Pb8Te (I4/mmm), (001) surface, 5.0 Å film / r2SCAN+SOC (remark: doubtful: it includes the strain energy of another functional's geometry) / surface energy: 0.16 J/m2
TaNi2Ga (Fm-3m), (110) surface, 8.4 Å film / r2SCAN+rVV10 / surface energy: 2.39 J/m2